Calculated properties

PBE gives InAlP2 in P-4m2 (-0.8% biaxial strain in the (001) plane) an atomic volume of 23.2 Å3/atom.
GFN1-xTB (tight binding) gives InGa2N3 in No. 119 (-2% biaxial strain in the (001) plane) an atomic volume of 13.9 Å3/atom.